{"formula": "rhombohedral Sc4RhPt2Zn", "sg": "R-3m", "xc": "PET-MAD-S 1.6 (machine-learned potential)", "volume [Å³ per atom]": 17.4}
{"formula": "rhombohedral Y8C3N", "sg": "R-3m", "xc": "DFT (r2SCAN)", "volume [Å³ per atom]": 22.5}
{"formula": "monoclinic ordered YSc2Al1.5In0.5N5", "sg": "C2/m", "xc": "DFT (r2SCAN)", "volume [Å³ per atom]": 11.3}
{"formula": "cubic AgNi4Sn", "sg": "F-43m", "xc": "DFT (r2SCAN)", "volume [Å³ per atom]": 13.1}
{"formula": "AuPO4", "sg": "C2/c", "xc": "r2SCAN+D3(BJ)", "volume [Å³ per atom]": 13.5}
{"formula": "tetragonal Ru4Ga", "sg": "I4/m", "xc": "SOGGA", "volume [Å³ per atom]": 13.4}
{"formula": "orthorhombic ordered Zn0.75Hg0.25S0.75Se0.25", "sg": "Amm2", "xc": "Stillinger-Weber (force field)", "volume [Å³ per atom]": 21.9}
{"formula": "tetragonal Ni2InBi3", "sg": "P4_2/mcm", "xc": "r2SCAN+rVV10", "volume [Å³ per atom]": 22.6}
{"formula": "Zn8S2TeSe5", "sg": "Pm", "xc": "Stillinger-Weber (force field)", "volume [Å³ per atom]": 22.9}
{"formula": "monoclinic Cs2In2As2O", "sg": "C2/m", "xc": "DFT (r2SCAN)", "volume [Å³ per atom]": 30.2}
{"formula": "monoclinic La2Ru3RhSi2P2", "sg": "C2", "xc": "DFT (r2SCAN)", "volume [Å³ per atom]": 17.4}
{"formula": "monoclinic SnGe2Te3", "sg": "P2_1/m", "xc": "MACE-MPA-0 (machine-learned potential)", "volume [Å³ per atom]": 32.2}